Relaxed structures from a DFT study of the gas-phase ligand exchange Ni(tmeda)Cl2 + AlI3 → Ni(tmeda)ClI + AlClI2; tmeda: tetramethylethylenediamine

They can include metastable forms and fragments. Learned potentials proposed many of the starting structures.

The products' complex (1 Al, 6 C, 2 Cl, 16 H, 3 I, 2 N and 1 Ni atoms, triplet), relaxed in ωB97X-D3(BJ):
31
pbc="F F F"
Ni 0.647 0.953 -0.083
C 2.169 -1.057 1.581
H 2.188 -2.03 2.103
H 2.395 -0.257 2.296
H 2.925 -1.039 0.788
N 0.836 -0.824 0.994
C -0.173 -0.851 2.071
H 0.11 -0.126 2.843
H -1.162 -0.558 1.698
H -0.236 -1.859 2.52
C 0.564 -1.842 -0.042
H 1.417 -1.829 -0.735
H 0.5 -2.848 0.411
C -0.722 -1.517 -0.78
H -0.901 -2.256 -1.578
H -1.577 -1.578 -0.093
N -0.676 -0.147 -1.347
C -2.042 0.416 -1.386
H -2.421 0.563 -0.366
H -2.718 -0.261 -1.937
H -2.024 1.39 -1.886
C -0.14 -0.183 -2.724
H 0.016 0.843 -3.081
H 0.831 -0.689 -2.737
H -0.85 -0.706 -3.389
Cl -0.192 3.127 -0.876
Cl 1.292 2.292 1.911
Al -0.366 3.555 1.261
I -2.442 2.434 2.064
I 2.874 0.965 -1.331
I -0.123 5.921 1.831

An intermediate (1 Al, 6 C, 2 Cl, 16 H, 3 I, 2 N and 1 Ni atoms, triplet), relaxed in ωB97X-D3(BJ):
31
pbc="F F F"
Ni -0.435 0.603 -0.885
C -1.204 -2.25 -0.971
H -0.348 -2.377 -1.641
H -1.47 -3.212 -0.498
H -2.046 -1.892 -1.578
N -0.893 -1.248 0.071
C -2.019 -1.191 1.025
H -1.858 -0.383 1.75
H -2.118 -2.154 1.558
H -2.948 -0.983 0.483
C 0.342 -1.632 0.796
H 0.415 -2.73 0.873
H 0.272 -1.245 1.821
C 1.573 -1.071 0.108
H 1.661 -1.478 -0.909
H 2.483 -1.346 0.672
N 1.468 0.396 -0.023
C 2.558 0.89 -0.887
H 2.466 1.977 -1.002
H 2.475 0.425 -1.876
H 3.537 0.656 -0.431
C 1.553 1.071 1.286
H 1.49 2.156 1.132
H 0.717 0.785 1.934
H 2.506 0.827 1.788
Cl 0.147 -0.068 -2.942
Cl -0.062 3.076 -1.107
Al -2.088 3.224 -0.316
I -3.215 5.339 -0.819
I -1.919 2.629 2.1
I -3.04 1.204 -1.513

The reactants' complex (1 Al, 6 C, 2 Cl, 16 H, 3 I, 2 N and 1 Ni atoms, triplet), relaxed in ωB97X-D3(BJ):
31
pbc="F F F"
Ni -0.117 1.281 0.635
C 2.621 1.107 -0.299
H 2.833 0.783 0.726
H 3.387 0.707 -0.985
H 2.651 2.204 -0.307
N 1.279 0.655 -0.722
C 1.015 1.143 -2.091
H 0.03 0.801 -2.428
H 1.786 0.769 -2.787
H 1.033 2.242 -2.091
C 1.164 -0.821 -0.659
H 2.056 -1.299 -1.101
H 0.296 -1.113 -1.267
C 0.976 -1.272 0.781
H 1.847 -0.991 1.388
H 0.878 -2.371 0.83
N -0.216 -0.621 1.375
C -0.125 -0.614 2.849
H -1.005 -0.103 3.26
H 0.769 -0.061 3.163
H -0.092 -1.647 3.236
C -1.458 -1.311 0.968
H -2.327 -0.758 1.344
H -1.533 -1.36 -0.125
H -1.475 -2.337 1.373
Cl -2.047 1.713 -0.614
Cl 0.833 2.566 2.109
Al -3.468 0.465 -1.852
I -5.04 -0.589 -0.252
I -4.465 2.086 -3.416
I -2.087 -1.254 -3.04
